Computed values

Ge4 La2 Pd3 Ru1 (P$\bar{4}$m2, tetragonal), neutral antisite ruthenium on the palladium sublattice (5-fold site), simulation box of 30 atoms; SOGGA11; density of states within about 0.4 eV of the Fermi energy: 0.529 states/eV per atom
Al6 Ge2 Rh6 Si1 (R$\bar{3}$, rhombohedral); PET-MAD-S 1.6 (machine-learned potential); volume per atom: 15.1 Å³/atom
F4 O1 V2 (C2/c, monoclinic); r2SCAN meta-GGA; bulk modulus: 86 GPa
Ba1 La1 Nb1 O6 Zn1 (P1, triclinic), neutral oxygen vacancy defect (site 1 of 6), simulation box of 40 atoms; AM05; calculated gap between the highest occupied and lowest unoccupied levels: 1.552 eV
Au2 In1 Mg3(110) slab (Pmc2$_{1}$, orthorhombic), 11.9 Å thick film; r2SCAN meta-GGA (remark: doubtful); density of states within about 0.2 eV of the Fermi energy: 0.333 states/eV per atom
Hf1 S1 Se1 (C2/c, monoclinic), two-dimensional crystal, 2-layer slab; rev-vdW-DF2; CBM depth below vacuum: 5.27 eV
Co1 Ru3 Sc4 (I4/mmm, tetragonal); HSE03; density of states within about 0.4 eV of the Fermi energy: 0.508 states/eV per atom
ThCr2Si2-type LaCo$_{2}$P$_{2}$(101) slab (I4/mmm, tetragonal), 7.1 Å thick film; DFT-LDA (remark: doubtful: it includes the strain energy of another functional's geometry); γ$_{surf}$: 1.59 J m⁻²